Relaxed structures from a DFT study of F on O's site next to Lu on Hf's site in HfO2 (P21/c)

They can include metastable forms and reference structures, such as a clean host or a free molecule. Learned potentials proposed many of the starting structures, and made any amorphous part.

A periodic cell (FHf47LuO95), relaxed in r2SCAN:
144
Lattice="-4.2421 10.3633 -5.2226 4.2421 10.3633 5.2226 11.0983 -5.1817 -5.2226" pbc="T T T"
Hf 7.71 7.601 -8.993
O 6.223 6.477 -7.979
O 6.601 3.851 -7.778
O 6.694 9.096 -7.727
O 8.471 1.742 -7.01
O 3.376 6.905 -7.022
F 8.539 6.959 -7
Hf 5.066 2.788 -6.75
Hf -0.011 8.001 -6.744
Hf 5.104 7.975 -6.738
Hf 7.303 0.214 -6.316
Lu 7.248 5.304 -6.279
Hf 2.194 5.397 -6.313
Hf 2.2 10.573 -6.308
Hf 7.315 10.576 -6.31
O 9.038 -0.855 -6.041
O 3.911 4.32 -6.038
O 9.131 4.339 -6.034
O -1.187 9.52 -6.03
O 3.928 9.496 -6.038
O 9.04 9.465 -6.03
O 10.855 -3.832 -5.354
O 5.73 1.31 -5.338
O 10.85 1.336 -5.334
O 0.619 6.522 -5.339
O 10.859 6.549 -5.334
O 5.665 6.551 -5.279
O 0.626 11.695 -5.328
O 5.738 11.695 -5.34
O 10.853 11.708 -5.327
O 6.167 3.792 -5.081
O 1.117 9.031 -5.111
O 6.25 9.035 -5.115
O 8.038 0.857 -4.404
O 2.907 6.027 -4.397
O 8.083 6.088 -4.366
O -2.198 11.234 -4.365
O 2.935 11.212 -4.403
O 8.053 11.229 -4.418
Hf 9.756 -0.206 -4.134
Hf 4.644 4.971 -4.124
Hf 9.763 4.967 -4.138
Hf 4.666 10.135 -4.136
Hf 9.765 10.14 -4.126
Hf -0.463 10.152 -4.127
Hf 9.771 15.321 -4.129
Hf 6.859 2.365 -3.689
Hf 11.989 2.377 -3.696
Hf 6.868 7.543 -3.692
Hf 1.76 7.56 -3.703
Hf 11.99 7.551 -3.69
Hf 1.774 12.726 -3.707
Hf 6.86 12.734 -3.708
Hf 11.974 12.743 -3.691
O 8.605 -1.726 -3.425
O 3.476 3.45 -3.411
O 8.589 3.451 -3.429
O -1.631 8.632 -3.429
O 3.491 8.624 -3.429
O 8.589 8.652 -3.404
O -1.627 13.81 -3.392
O 3.489 13.804 -3.434
O 8.553 13.83 -3.428
O 10.414 1.249 -2.72
O 5.293 1.252 -2.716
O 0.196 6.437 -2.729
O 5.295 6.429 -2.695
O 10.425 6.436 -2.714
O 0.175 11.636 -2.715
O 5.288 11.615 -2.726
O 10.404 11.591 -2.718
O 5.302 16.805 -2.722
O 5.803 -1.254 -2.5
O 0.682 3.931 -2.501
O 5.79 3.923 -2.482
O 10.907 3.919 -2.495
O 0.684 9.117 -2.506
O 5.79 9.108 -2.497
O 10.917 9.096 -2.502
O 0.709 14.309 -2.49
O 5.786 14.289 -2.501
O 2.489 1.735 -1.781
O 7.608 1.727 -1.788
O 12.735 1.72 -1.797
O 2.496 6.921 -1.792
O 7.599 6.92 -1.771
O 12.732 6.906 -1.8
O 2.484 12.104 -1.79
O 7.595 12.079 -1.807
O 2.499 17.303 -1.786
Hf -0.898 2.813 -1.543
Hf 4.22 2.807 -1.515
Hf 9.331 2.81 -1.525
Hf -0.886 7.995 -1.52
Hf 4.226 7.988 -1.521
Hf 9.331 7.986 -1.52
Hf -0.769 13.238 -1.508
Hf 4.221 13.168 -1.524
Hf 1.323 0.214 -1.086
Hf 1.326 5.412 -1.097
Hf 6.433 5.397 -1.077
Hf 11.549 5.396 -1.086
Hf 1.325 10.571 -1.08
Hf 6.431 10.573 -1.086
Hf 1.352 15.798 -1.073
O 3.041 4.319 -0.803
O 8.16 4.322 -0.813
O 13.278 4.319 -0.81
O 3.06 9.513 -0.822
O 8.159 9.5 -0.806
O 3.062 14.699 -0.824
O 4.857 6.517 -0.098
O 9.978 6.51 -0.107
O 4.864 11.696 -0.114
O 5.35 3.843 0.125
O 10.466 3.845 0.108
O 0.243 3.853 0.098
O 0.295 9.03 0.124
O 5.36 9.024 0.114
O 10.474 9.019 0.109
O 0.272 14.23 0.11
O 5.359 14.204 0.11
O 0.252 19.403 0.103
O 2.057 6.04 0.814
O 7.167 6.035 0.833
O 12.296 6.05 0.81
O 2.063 11.22 0.82
O 7.173 11.225 0.818
O 2.069 16.407 0.823
Hf 3.778 4.97 1.089
Hf 8.899 4.967 1.09
Hf 3.788 10.148 1.088
Hf 8.9 10.145 1.085
Hf 3.797 15.332 1.085
Hf 6.002 7.56 1.525
Hf 11.122 7.554 1.524
Hf 6.003 12.737 1.526
O 2.624 8.628 1.798
O 7.73 8.634 1.8
O 2.618 13.814 1.786
O 4.434 6.439 2.507
O 4.431 11.619 2.494
O 4.929 9.113 2.724
Hf 3.354 7.992 3.7

A periodic cell (FHf47LuO95, charge -1, net moment 1 μB), relaxed in r2SCAN:
144
Lattice="-4.2421 10.3633 -5.2226 4.2421 10.3633 5.2226 11.0983 -5.1817 -5.2226" pbc="T T T"
Hf 7.719 7.603 -8.985
O 6.223 6.478 -7.981
O 6.607 3.857 -7.779
O 6.695 9.101 -7.728
O 8.472 1.741 -7.008
O 3.378 6.905 -7.021
F 8.532 6.988 -6.997
Hf 5.073 2.792 -6.752
Hf -0.029 7.992 -6.742
Hf 5.109 7.977 -6.738
Hf 7.303 0.215 -6.315
Lu 7.263 5.316 -6.286
Hf 2.192 5.397 -6.31
Hf 2.202 10.572 -6.308
Hf 7.317 10.574 -6.294
O 9.038 -0.855 -6.038
O 3.915 4.324 -6.039
O 9.139 4.344 -6.041
O 8.978 9.45 -5.973
O -1.188 9.522 -6.031
O 3.929 9.493 -6.047
O 10.857 -3.831 -5.353
O 5.733 1.313 -5.335
O 10.853 1.333 -5.334
O 0.618 6.521 -5.339
O 5.67 6.549 -5.283
O 10.869 6.558 -5.328
O 0.623 11.694 -5.336
O 5.73 11.701 -5.335
O 10.823 11.715 -5.315
O 6.176 3.795 -5.09
O 1.116 9.028 -5.108
O 6.234 9.031 -5.105
O 8.041 0.856 -4.403
O 2.911 6.03 -4.398
O 8.082 6.085 -4.361
O -2.195 11.232 -4.363
O 2.943 11.196 -4.418
O 8.039 11.234 -4.396
Hf 9.762 -0.206 -4.13
Hf 4.65 4.972 -4.131
Hf 9.774 4.978 -4.144
Hf 4.664 10.136 -4.135
Hf 9.754 10.139 -4.123
Hf -0.458 10.152 -4.121
Hf 9.775 15.321 -4.129
Hf 6.866 2.369 -3.693
Hf 11.993 2.374 -3.694
Hf 6.87 7.544 -3.689
Hf 1.758 7.558 -3.701
Hf 11.981 7.55 -3.698
Hf 1.767 12.721 -3.716
Hf 6.853 12.738 -3.701
Hf 11.977 12.737 -3.698
O 3.528 13.772 -3.458
O 8.606 -1.727 -3.426
O 3.477 3.456 -3.413
O 8.597 3.452 -3.438
O -1.628 8.63 -3.429
O 3.491 8.621 -3.427
O 8.581 8.654 -3.382
O -1.614 13.809 -3.402
O 8.556 13.832 -3.427
O 5.298 1.255 -2.719
O 10.412 1.255 -2.724
O 0.195 6.435 -2.73
O 5.297 6.427 -2.698
O 10.418 6.44 -2.707
O 0.182 11.62 -2.715
O 5.299 11.605 -2.721
O 10.404 11.595 -2.711
O 5.302 16.802 -2.72
O 0.857 14.274 -2.567
O 5.799 -1.257 -2.497
O 0.682 3.931 -2.5
O 5.796 3.925 -2.499
O 10.911 3.926 -2.495
O 0.687 9.108 -2.501
O 5.79 9.104 -2.489
O 10.91 9.097 -2.492
O 5.797 14.293 -2.496
O 2.49 1.738 -1.781
O 7.61 1.731 -1.791
O 12.734 1.722 -1.793
O 2.498 6.916 -1.793
O 7.596 6.924 -1.765
O 12.732 6.905 -1.799
O 2.503 12.081 -1.804
O 7.596 12.087 -1.795
O 2.489 17.299 -1.789
Hf -0.898 2.814 -1.543
Hf 4.222 2.814 -1.518
Hf 9.337 2.81 -1.528
Hf -0.881 7.992 -1.521
Hf 4.226 7.99 -1.516
Hf 9.329 7.988 -1.512
Hf 4.213 13.172 -1.529
Hf -0.745 13.311 -1.542
Hf 1.325 0.218 -1.087
Hf 1.334 5.408 -1.093
Hf 6.433 5.393 -1.081
Hf 11.551 5.399 -1.084
Hf 1.317 10.585 -1.082
Hf 6.431 10.576 -1.083
Hf 1.293 15.768 -1.092
O 3.041 4.315 -0.798
O 8.169 4.329 -0.825
O 13.279 4.323 -0.807
O 3.057 9.507 -0.816
O 8.161 9.505 -0.799
O 3.05 14.68 -0.821
O 4.866 6.519 -0.102
O 9.983 6.514 -0.102
O 4.869 11.701 -0.112
O 5.36 3.843 0.09
O 10.472 3.848 0.107
O 0.247 3.854 0.1
O 0.297 9.026 0.125
O 5.362 9.029 0.117
O 10.475 9.023 0.117
O 0.284 14.241 0.138
O 5.362 14.209 0.111
O 0.255 19.404 0.102
O 2.065 6.044 0.817
O 7.174 6.027 0.828
O 12.298 6.052 0.814
O 2.075 11.231 0.815
O 7.174 11.227 0.824
O 2.059 16.41 0.816
Hf 3.798 4.972 1.112
Hf 8.9 4.96 1.09
Hf 3.788 10.149 1.087
Hf 8.902 10.148 1.091
Hf 3.777 15.332 1.072
Hf 6.009 7.554 1.525
Hf 11.12 7.555 1.529
Hf 6 12.743 1.525
O 2.618 8.638 1.804
O 7.734 8.634 1.8
O 2.615 13.816 1.793
O 4.437 6.477 2.494
O 4.43 11.626 2.495
O 4.93 9.125 2.723
Hf 3.356 7.991 3.701

A periodic cell (FHf47LuO95, charge +1, net moment 1 μB), relaxed in HSEsol:
144
Lattice="-4.2175 10.3054 -5.1754 4.2175 10.3054 5.1754 11.0328 -5.1527 -5.1754" pbc="T T T"
Hf 7.667 7.562 -8.912
O 6.187 6.443 -7.898
O 6.563 3.84 -7.717
O 6.653 9.048 -7.66
O 8.414 1.742 -6.939
O 3.355 6.88 -6.944
F 8.481 6.931 -6.924
Hf 5.037 2.771 -6.694
Hf 5.072 7.933 -6.682
Hf -0.008 7.954 -6.689
Hf 7.253 0.209 -6.258
Lu 7.215 5.264 -6.259
Hf 2.18 5.364 -6.253
Hf 2.181 10.516 -6.26
Hf 7.268 10.508 -6.247
O 8.984 -0.838 -5.993
O 3.91 4.318 -5.998
O 9.002 9.433 -5.994
O -1.173 9.473 -5.982
O 3.909 9.462 -5.998
O 9.078 4.321 -5.937
O 10.792 -3.814 -5.296
O 5.7 1.312 -5.284
O 10.79 1.327 -5.275
O 0.62 6.49 -5.282
O 10.798 6.501 -5.275
O 0.622 11.632 -5.278
O 5.711 11.637 -5.279
O 10.78 11.62 -5.263
O 5.691 6.502 -5.2
O 1.112 8.982 -5.074
O 6.186 8.988 -5.073
O 6.148 3.787 -5.04
O 7.99 0.86 -4.362
O 2.901 11.144 -4.362
O 2.887 5.985 -4.349
O 8.136 6.187 -4.293
O 7.977 11.088 -4.323
O -2.194 11.158 -4.317
Hf 9.698 -0.198 -4.099
Hf 4.607 4.93 -4.087
Hf 9.819 4.9 -4.083
Hf -0.457 10.098 -4.094
Hf 4.616 10.101 -4.106
Hf 9.731 10.095 -4.112
Hf 9.718 15.237 -4.1
Hf 11.937 2.339 -3.652
Hf 6.819 2.362 -3.655
Hf 1.748 7.523 -3.668
Hf 11.928 7.514 -3.651
Hf 1.759 12.664 -3.673
Hf 6.819 12.663 -3.666
Hf 11.91 12.669 -3.656
Hf 6.715 7.551 -3.626
O 8.571 8.43 -3.49
O 8.564 -1.726 -3.396
O 3.464 3.407 -3.397
O 8.525 3.5 -3.391
O -1.623 8.588 -3.386
O 3.484 8.563 -3.403
O -1.607 13.713 -3.368
O 3.479 13.711 -3.407
O 8.525 13.718 -3.423
O 5.269 1.243 -2.695
O 10.351 1.246 -2.686
O 0.193 6.404 -2.695
O 5.236 6.384 -2.653
O 10.378 6.377 -2.669
O 5.257 11.544 -2.687
O 10.349 11.528 -2.691
O 0.179 11.572 -2.684
O 5.28 16.708 -2.686
O 5.767 -1.245 -2.491
O 0.677 3.908 -2.489
O 5.75 3.903 -2.468
O 10.863 3.882 -2.479
O 10.804 9.044 -2.499
O 0.676 9.069 -2.487
O 5.753 9.058 -2.482
O 0.705 14.227 -2.478
O 5.757 14.206 -2.487
O 2.466 1.732 -1.762
O 7.563 1.735 -1.773
O 2.461 6.901 -1.757
O 12.642 6.893 -1.765
O 7.533 12.043 -1.77
O 2.464 12.05 -1.765
O 2.478 17.222 -1.764
O 12.65 1.72 -1.75
O 7.517 6.902 -1.743
Hf -0.89 2.796 -1.526
Hf 4.192 2.785 -1.505
Hf 9.278 2.799 -1.505
Hf -0.882 7.945 -1.507
Hf 4.181 7.939 -1.49
Hf 9.276 7.898 -1.499
Hf 4.202 13.093 -1.509
Hf -0.761 13.157 -1.499
Hf 1.315 0.209 -1.074
Hf 1.315 5.373 -1.086
Hf 6.387 5.358 -1.052
Hf 11.494 5.359 -1.061
Hf 1.327 10.518 -1.078
Hf 6.392 10.519 -1.071
Hf 1.352 15.704 -1.068
O 8.137 9.466 -0.871
O 3.032 4.305 -0.807
O 8.117 4.31 -0.802
O 13.219 4.313 -0.818
O 3.05 9.479 -0.819
O 3.057 14.63 -0.826
O 4.825 6.481 -0.081
O 9.92 6.474 -0.095
O 4.835 11.633 -0.098
O 0.235 3.83 0.089
O 5.316 3.82 0.116
O 10.405 3.824 0.099
O 0.311 8.964 0.122
O 5.327 8.975 0.103
O 10.41 8.963 0.095
O 0.278 14.141 0.098
O 5.331 14.126 0.101
O 0.251 19.278 0.092
O 2.037 5.974 0.823
O 7.114 5.983 0.841
O 12.215 5.998 0.819
O 2.035 11.138 0.829
O 7.126 11.139 0.81
O 2.053 16.308 0.818
Hf 3.762 4.939 1.081
Hf 8.846 4.937 1.086
Hf 3.768 10.092 1.084
Hf 8.854 10.09 1.061
Hf 3.78 15.251 1.073
Hf 5.967 7.521 1.513
Hf 11.057 7.517 1.517
Hf 5.962 12.661 1.513
O 2.625 8.554 1.775
O 7.701 8.569 1.756
O 2.607 13.731 1.765
O 4.411 6.399 2.499
O 4.402 11.553 2.483
O 4.902 9.063 2.691
Hf 3.344 7.939 3.666

A periodic cell (FHf47LuO95), relaxed in HSEsol:
144
Lattice="-4.2175 10.3054 -5.1754 4.2175 10.3054 5.1754 11.0328 -5.1527 -5.1754" pbc="T T T"
Hf 7.665 7.56 -8.911
O 6.186 6.443 -7.902
O 6.56 3.831 -7.716
O 6.652 9.048 -7.666
O 3.347 6.879 -6.95
O 8.414 1.745 -6.937
F 8.478 6.937 -6.93
Hf 5.037 2.771 -6.691
Hf 5.075 7.929 -6.68
Hf -0.01 7.954 -6.685
Hf 7.259 0.212 -6.256
Hf 2.179 5.364 -6.254
Hf 7.271 10.516 -6.251
Lu 7.209 5.273 -6.221
Hf 2.185 10.512 -6.249
O 8.992 -0.838 -5.995
O 3.895 4.308 -5.991
O 9.091 4.332 -5.99
O 8.993 9.423 -5.983
O -1.173 9.478 -5.984
O 3.912 9.455 -5.992
O 10.792 -3.811 -5.299
O 5.697 1.303 -5.281
O 10.788 1.329 -5.277
O 0.617 6.487 -5.283
O 10.797 6.513 -5.278
O 0.624 11.631 -5.272
O 5.705 11.63 -5.284
O 10.791 11.642 -5.271
O 5.635 6.514 -5.224
O 1.108 8.979 -5.072
O 6.211 8.982 -5.077
O 6.126 3.767 -5.042
O 7.983 0.84 -4.355
O 2.909 11.137 -4.355
O 7.998 11.155 -4.37
O 2.882 5.981 -4.349
O 8.03 6.042 -4.315
O -2.192 11.159 -4.318
Hf 9.701 -0.203 -4.098
Hf 4.618 4.944 -4.089
Hf 9.71 4.941 -4.101
Hf -0.459 10.096 -4.091
Hf 4.639 10.081 -4.101
Hf 9.709 10.086 -4.091
Hf 9.714 15.238 -4.094
Hf 6.817 2.353 -3.654
Hf 11.918 2.365 -3.66
Hf 1.749 7.519 -3.667
Hf 6.826 7.502 -3.656
Hf 11.918 7.512 -3.655
Hf 1.763 12.657 -3.672
Hf 6.818 12.665 -3.671
Hf 11.904 12.674 -3.656
O 8.562 -1.729 -3.402
O 3.463 3.419 -3.388
O 8.546 3.419 -3.407
O -1.614 8.571 -3.406
O 3.477 8.564 -3.406
O 8.545 8.593 -3.381
O -1.61 13.721 -3.369
O 3.476 13.714 -3.411
O 8.509 13.743 -3.404
O 5.264 1.244 -2.683
O 10.355 1.242 -2.687
O 0.197 6.4 -2.696
O 5.265 6.392 -2.663
O 10.366 6.4 -2.681
O 5.258 11.549 -2.693
O 10.345 11.528 -2.686
O 0.176 11.569 -2.683
O 5.272 16.71 -2.69
O 5.766 -1.246 -2.486
O 0.676 3.91 -2.487
O 5.754 3.902 -2.468
O 10.841 3.898 -2.48
O 10.85 9.048 -2.488
O 0.679 9.066 -2.491
O 5.754 9.058 -2.483
O 0.702 14.23 -2.477
O 5.75 14.21 -2.486
O 2.466 1.738 -1.756
O 7.555 1.73 -1.763
O 12.653 1.721 -1.773
O 2.473 6.894 -1.767
O 12.649 6.879 -1.776
O 2.46 12.049 -1.766
O 7.542 12.024 -1.782
O 2.476 17.218 -1.762
O 7.545 6.894 -1.745
Hf -0.891 2.795 -1.53
Hf 4.196 2.789 -1.504
Hf 9.278 2.792 -1.513
Hf -0.879 7.948 -1.508
Hf 4.202 7.941 -1.509
Hf 9.277 7.94 -1.509
Hf 4.197 13.092 -1.512
Hf -0.764 13.16 -1.497
Hf 1.314 0.211 -1.075
Hf 1.317 5.38 -1.085
Hf 6.394 5.365 -1.066
Hf 11.48 5.364 -1.074
Hf 1.316 10.51 -1.068
Hf 6.392 10.512 -1.074
Hf 1.342 15.707 -1.063
O 3.031 4.305 -0.804
O 8.119 4.31 -0.814
O 13.207 4.306 -0.811
O 3.049 9.473 -0.822
O 8.118 9.459 -0.807
O 3.051 14.628 -0.825
O 4.83 6.481 -0.09
O 9.921 6.475 -0.098
O 4.837 11.632 -0.104
O 0.24 3.83 0.088
O 5.317 3.821 0.116
O 10.402 3.823 0.099
O 0.293 8.976 0.116
O 5.326 8.973 0.105
O 10.411 8.968 0.1
O 5.326 14.124 0.101
O 0.269 14.15 0.102
O 0.249 19.292 0.094
O 2.038 5.993 0.815
O 7.117 5.988 0.834
O 12.216 6.005 0.811
O 2.043 11.146 0.821
O 7.123 11.149 0.819
O 2.05 16.303 0.824
Hf 3.758 4.944 1.077
Hf 8.848 4.941 1.078
Hf 3.766 10.092 1.076
Hf 8.849 10.09 1.073
Hf 3.776 15.249 1.073
Hf 5.966 7.519 1.513
Hf 11.055 7.514 1.512
Hf 5.966 12.667 1.514
O 2.616 8.568 1.774
O 7.692 8.573 1.775
O 2.611 13.725 1.762
O 4.41 6.402 2.492
O 4.407 11.553 2.48
O 4.898 9.063 2.691
Hf 3.336 7.945 3.665

A periodic cell (FHf47LuO95, charge -1, net moment 1 μB), relaxed in HSEsol:
144
Lattice="-4.2175 10.3054 -5.1754 4.2175 10.3054 5.1754 11.0328 -5.1527 -5.1754" pbc="T T T"
Hf 7.674 7.56 -8.904
O 6.186 6.444 -7.904
O 6.565 3.838 -7.718
O 6.651 9.052 -7.666
O 8.416 1.744 -6.937
O 3.35 6.878 -6.95
F 8.476 6.962 -6.933
Hf 5.044 2.775 -6.693
Hf -0.029 7.944 -6.683
Hf 5.078 7.93 -6.68
Hf 7.259 0.212 -6.255
Hf 2.177 5.365 -6.251
Hf 2.187 10.51 -6.251
Lu 7.225 5.286 -6.229
Hf 7.272 10.513 -6.234
O 8.992 -0.838 -5.991
O 3.898 4.311 -5.992
O 9.098 4.334 -5.995
O -1.174 9.48 -5.984
O 3.913 9.451 -6.001
O 8.917 9.395 -5.915
O 10.795 -3.81 -5.297
O 5.701 1.306 -5.279
O 10.791 1.325 -5.277
O 0.617 6.485 -5.282
O 10.808 6.524 -5.273
O 0.621 11.628 -5.282
O 5.698 11.636 -5.279
O 10.759 11.648 -5.261
O 5.64 6.513 -5.229
O 6.135 3.771 -5.051
O 1.107 8.976 -5.07
O 6.193 8.978 -5.067
O 7.986 0.84 -4.355
O 2.888 5.985 -4.351
O 2.918 11.119 -4.371
O 8.03 6.041 -4.311
O -2.19 11.156 -4.317
O 7.985 11.163 -4.348
Hf 9.706 -0.203 -4.095
Hf 4.624 4.946 -4.096
Hf 9.721 4.953 -4.108
Hf -0.453 10.097 -4.085
Hf 4.638 10.08 -4.099
Hf 9.697 10.083 -4.088
Hf 9.718 15.238 -4.094
Hf 6.824 2.358 -3.658
Hf 11.922 2.361 -3.658
Hf 1.746 7.517 -3.665
Hf 6.828 7.504 -3.652
Hf 11.91 7.512 -3.662
Hf 1.759 12.65 -3.685
Hf 6.811 12.669 -3.664
Hf 11.906 12.666 -3.664
O 8.561 -1.728 -3.403
O 3.463 3.426 -3.389
O 8.554 3.421 -3.415
O -1.611 8.57 -3.406
O 3.477 8.561 -3.403
O 8.535 8.597 -3.354
O -1.598 13.717 -3.385
O 3.519 13.68 -3.438
O 8.511 13.746 -3.402
O 5.269 1.247 -2.687
O 10.352 1.247 -2.691
O 0.196 6.398 -2.697
O 5.267 6.391 -2.666
O 10.36 6.404 -2.675
O 5.27 11.539 -2.689
O 10.346 11.531 -2.679
O 0.187 11.554 -2.687
O 5.272 16.707 -2.688
O 0.864 14.191 -2.556
O 5.763 -1.25 -2.482
O 0.675 3.911 -2.486
O 5.759 3.904 -2.484
O 10.845 3.905 -2.48
O 10.843 9.048 -2.476
O 0.682 9.058 -2.487
O 5.754 9.054 -2.474
O 5.76 14.214 -2.48
O 2.467 1.74 -1.757
O 7.557 1.734 -1.767
O 12.652 1.721 -1.769
O 2.476 6.888 -1.769
O 12.651 6.878 -1.775
O 2.484 12.021 -1.783
O 7.544 12.032 -1.771
O 2.466 17.211 -1.766
O 7.543 6.897 -1.739
Hf -0.891 2.797 -1.531
Hf 4.198 2.797 -1.505
Hf 9.282 2.793 -1.516
Hf -0.874 7.946 -1.508
Hf 4.201 7.944 -1.504
Hf 9.275 7.942 -1.499
Hf 4.189 13.097 -1.517
Hf -0.739 13.242 -1.536
Hf 1.316 0.214 -1.076
Hf 1.327 5.375 -1.08
Hf 6.393 5.361 -1.069
Hf 11.482 5.367 -1.072
Hf 1.307 10.526 -1.071
Hf 6.392 10.516 -1.071
Hf 1.278 15.675 -1.084
O 3.03 4.301 -0.796
O 8.129 4.317 -0.825
O 13.208 4.31 -0.807
O 3.044 9.464 -0.815
O 8.119 9.464 -0.798
O 3.038 14.609 -0.822
O 4.84 6.483 -0.093
O 9.926 6.478 -0.093
O 4.841 11.637 -0.103
O 0.242 3.83 0.091
O 5.328 3.82 0.082
O 10.408 3.825 0.099
O 0.294 8.973 0.117
O 5.328 8.979 0.108
O 10.411 8.972 0.108
O 5.327 14.13 0.103
O 0.281 14.161 0.132
O 0.252 19.293 0.093
O 2.046 5.998 0.819
O 7.126 5.982 0.828
O 12.219 6.007 0.815
O 2.055 11.159 0.815
O 7.124 11.153 0.825
O 2.04 16.308 0.814
Hf 3.78 4.946 1.107
Hf 8.849 4.934 1.078
Hf 3.766 10.094 1.075
Hf 8.85 10.093 1.08
Hf 3.755 15.249 1.06
Hf 5.973 7.513 1.512
Hf 11.053 7.514 1.517
Hf 5.963 12.674 1.514
O 2.608 8.58 1.781
O 7.696 8.575 1.776
O 2.606 13.728 1.77
O 4.414 6.447 2.477
O 4.406 11.56 2.48
O 4.899 9.076 2.69
Hf 3.338 7.945 3.665
